[r²SCAN ΔSCF on r²SCAN+rVV10 geometries] bare monoclinic HfO2(-111), N atom (bonded to 2 C and Sn, and to Hf of the surface; one of 2 alike) of intact adsorbed Sn(NMe2)4, coverage 0.76 per nm² (remark: its lab check passed, but had no case like this): N 1s BE (vs. E_vac of the adsorbate-free surface, one-point calibration to experiment) = 403.16 eV
[PBEsol ΔSCF on r²SCAN+rVV10 geometries] beta-Si3N4 (0001) (clean surface), surface N atom (bonded to 2 Si, and to W of the adsorbate; 0.3 Å below the adsorbate-free surface's top heavy atom; one of 2 alike) beside the adsorbed product of the step WF5* → WF4* + F* (earlier: WF6 dissociates at its bond to F), adsorbate coverage of 0.67 per nm² (remark: its lab check passed, but had no case like this; the surface is metastable, as it has a lower form; the product may have lower forms; less sure, as electrons probably drifted into a level that the hole pulls down): N 1s BE (vs. E_vac of the adsorbate-free surface, one-point calibration to experiment) = 403.40 eV, N 1s core-level shift with respect to the substrate line = 0.58 eV